First-principles data

tetragonal perovskite TiSnO3
functional: DFT-PBEsol
hole mass (harmonic mean over directions): 0.458 m_e
shear modulus (Hill average): 38.43 GPa
Young's modulus (Hill average): 98.81 GPa
elastic constant C11: 198.5 GPa
elastic constant C12: 89.68 GPa

theta-TaN (space group P-6m2)
functional: DFT-PBE
lowest optical phonon at the zone centre (negative if imaginary): 509.5 cm⁻¹

V2H (space group C222)
functional: DFT (r2SCAN)
density of states within about 0.2 eV of the Fermi level: 0.641 states/eV per atom
mean Fermi velocity: 3.515 10⁵ m/s

In2Ge2O5 (space group P-3m1)
functional: r2SCAN+rVV10
hole mass (harmonic mean over directions): 1.180 m_e

Nb3Hf (space group P-6m2)
functional: DFT-PBEsol
formation energy: 0.30 eV/atom

MgO (space group R-3m)
functional: DFT-PBE
energy relative to the rocksalt structure: 60.06 meV/atom

ordered Ga0.5Al0.5P (space group R3m), (0001) in-plane biaxial strain of -4.5%, no out-of-plane cell relaxation
functional: SevenNet-0 (machine-learned potential)
energy relative to the unstrained cell: 53.10 meV/atom
mean in-plane stress, positive in tension: -9.628 GPa

cubic BaTiO3 (space group Pm-3m)
functional: DFT (LDA)
calculated smallest direct gap: 1.838 eV
observed: band gap = 3.41 eV (thermal gap from high-temperature equilibrium conductivity (above 600 C), conductivity minimum vs PO2)

Sn2HfSiO8 (space group Cmmm), +3% biaxial strain parallel to (001)
functional: DFT-PBE
mean electron effective mass: 0.26 m_e

Co2P (space group Fm-3m)
functional: DFT-PBEsol
remark: without LO-TO splitting
highest zone-center phonon frequency: 418 cm-1

WHfO5 (space group Amm2)
functional: SevenNet-0 (machine-learned potential)
volume: 14.6 Å³/atom

GaIn2P3 (space group Imm2), [001] axis strained uniaxially by -1.6%
functional: DFT (r2SCAN)
lowest optical phonon at the zone centre (negative if imaginary): 71.51 cm⁻¹

CsSbF6 (space group R-3)
functional: GW (G₀W₀@PBE)
calculated band gap: 9.29 eV

Pb3La (space group Pm-3m)
functional: DFT-PBE
remark: doubtful
mean Fermi velocity: 5.471 10⁵ m/s

SbBN2 (space group P-6m2)
functional: rVV10
density: 5.099 g/cm³
mean distance to the nearest neighbour: 2.000 Å
lattice constant a: 3.464 Å
lattice constant c: 5.031 Å
mean distance from the Sb site to its 3 nearest neighbours: 2.000 Å

Al2Nb (space group P6/mmm)
functional: PET-MAD-S 1.6 (machine-learned potential)
shear modulus (Hill average): 73.77 GPa
Young's modulus (Hill average): 188.8 GPa
elastic constant C11: 222.3 GPa
elastic constant C12: 111.3 GPa
elastic constant C13: 79.32 GPa
elastic constant C33: 304.3 GPa

Sb2MnFeO6 (space group R3)
functional: DFT-PBEsol
lattice constant a: 5.524 Å
lattice constant c: 13.64 Å
density: 6.221 g/cm³
mean distance to the nearest neighbour: 1.958 Å

Zn2CdS3 (space group P3m1), +2.4% biaxial strain parallel to (0001)
functional: DFT-PBEsol
calculated band gap: 1.26 eV

Hf2GeO6 (space group P-3m1)
functional: DFT-PBEsol
static dielectric constant: 47.9

MgZnSe2 (space group P3m1), +2.25% uniaxial strain along [0001]
functional: GW (G₀W₀@PBE)
calculated band gap: 2.80 eV

Ti4Co3Ni5Sn4 (space group P-43m), on the lattice of V4Co3Ni5Sn4
functional: DFT (r2SCAN)
calculated band gap: 0.00 eV

FeBiO3 (space group R3c), +0.5% biaxial strain parallel to (0001)
functional: DFT-PBE
remark: not the ground state
density of states within about 0.2 eV of the Fermi level: 0.543 states/eV per atom
spin polarisation near the Fermi level: -54.36 %
largest spin moment on one atom: 3.459 μB
observed: unstrained FeBiO3 (R3c): ordered moment = 3.75 μB (for Fe)

Pb2FeMnY2 (space group P-4m2)
functional: DFT-PBEsol
density of states at the Fermi level: 0.962 states/eV per atom
spin polarisation near the Fermi level: -41.11 %
largest spin moment on one atom: 3.406 μB

AlBNP (space group P3m1)
functional: rVV10
volume: 12.7 Å³/atom